r2SCAN gives neutral antisite yttrium on the lead sublattice in Y5NiPb3 in #193 (36-atom cell, chemical potentials of the pure elements) a ΔE_f of 2.65 eV.
MACE-MPA-0 (machine-learned potential) gives Pd2Au3In2 in #12 a B_0 of 105 GPa.
BLYP predicts that a Na3BrI2(110) slab in #139 (film thickness 12.6 Å) has an ionization potential (IP) of 5.85 eV.
SCAN+rVV10 gives a (10-11)-oriented slab of MgSnP (thickness t ≈ 8 Å (ordered-cell indices), Ge substitution at the outermost Sn sites) a near-Fermi-level density of states (DOS, window half-width ≈ 0.2 eV) of 0.423 states/eV per atom.
HSE06 gives W substituting for Nb in δ′-NbN in P63/mmc (1 in 18) a near-Fermi-level density of states (DOS, window half-width ≈ 0.4 eV) of 0.102 states/eV per atom.
r2SCAN gives AgLiCdSiSe2S2 in P1 a mean separation ⟨d⟩ between selenium and its 4 closest neighbors of 2.535 Å.
r2SCAN predicts that neutral antisite gallium on the antimony sublattice in In3Ga2P4Sb in #1 (40-atom cell, chemical potentials of the pure elements) has a ΔE_f of 1.61 eV.
WC predicts that iron on the manganese site in MgMnC2O6 in #148 (1 out of 4) (remark: doubtful: it includes the strain energy of another functional's geometry) has a substitution energy of 1.34 eV.